DFT results

formula; space group; case; functional; result
Hf2TaSe3Te3; P3m1; -; r2SCAN+D3(BJ); formation energy -1.02 eV/atom
A15 V3Pt; Pm-3n; -; r2SCAN+SOC; density of states within about 0.2 eV of the Fermi level 1.312 states/eV per atom
CoGaF6; R-3; -; CHGNet 0.3.0 (machine-learned potential); "elastic constant C44 27.26 GPa; Poisson's ratio (Hill average) 0.261; longitudinal speed of sound in a polycrystal 3.775 km/s; transverse speed of sound in a polycrystal 2.147 km/s; elastic Debye temperature 306.7 K"
MgScMn2Al; I-4m2; -; DFT (r2SCAN); "density of states within about 0.4 eV of the Fermi level 0.759 states/eV per atom; spin polarisation near the Fermi level -23.88 %; largest spin moment on one atom 1.947 μB"
Sr3Si5; P-62m; -; hybrid DFT (HSE06); calculated band gap 0.00 eV
silica; P2_1/c; -2.4% (001) biaxial strain, out-of-plane dimension fixed; PET-OMAD-S (machine-learned potential); "energy relative to the unstrained cell 1.895 meV/atom; mean in-plane stress, positive in tension -0.871 GPa"
VW2; P-3m1; -; AM05; "density of states within about 0.2 eV of the Fermi level 0.516 states/eV per atom; mean Fermi velocity 6.123 10⁵ m/s"
SrFe2S4; I4/m; -; DFT (r2SCAN); formation energy -1.10 eV/atom